Task: estimate the r²SCAN+rVV10 result for the reaction MoCl5 → MoCl4* + Cl* (dissociative adsorption) on adsorbate-free Si(100) reconstructed p(2×2) with buckled dimers (1.18 nm² cell) (remark: its electronic state is in doubt; other bonds change too).
Answer: zero-point correction to ΔE$_{rxn}$, from the separated reactants to the product 0.04 eV

Task: estimate the r²SCAN+rVV10 result for the reaction MoO2Cl2 → MoO2Cl* + Cl* (dissociative adsorption) on bare Pt(111) (1.07 nm² cell) (remark: its electronic state is in doubt).
Answer: zero-point correction to ΔE$_{rxn}$, from the separated reactants to the product 0.00 eV

Task: estimate the r²SCAN+rVV10 result for the reaction B-C + H2O → B-OH + H-C of one molecule with one B-C bond in amorphous SiBCN network in which 8% of the atoms are hydrogen (simulation cell Si$_{28}$B$_{24}$N$_{54}$C$_{8}$H$_{10}$) (at one 1.42 Å bond picked for a low transition state, with the attacked B bonded to 1 N and 1 C, and the leaving C to 1 B and 2 Si at angles of 117° and 125° to the bond) (remark: the glass is a bond-switching model; this glass's gap and easiest reactions may be those of defects; the molecule splits at another bond first; the attacked bond doesn't fully break).
Answer: ZPE(products) − ZPE(free reactant molecule) − ZPE(empty glass) 0.15 eV

Task: estimate the r²SCAN+rVV10 result for the etch step *Zr + *OH + HBr(g) → *Zr-Br + H2O(g) (HBr turning OH into H2O) on hydroxylated monoclinic ZrO$_{2}$ (-111) slab, 4.5 bridging OH per nm² (1.33 nm² cell).
Answer: difference in zero-point vibrational energy between the separated products and the separated reactants 0.05 eV